PdAg5Au4 [P4/mmm, no. 123] by r2SCAN -> ε2^inter(3 eV) 6.8, ε2^inter(5 eV) 4.4
Mg2ZrIn5 [I4/mmm, no. 139] by r2SCAN -> ε2^inter(3 eV) 13, ε2^inter(5 eV) 3.4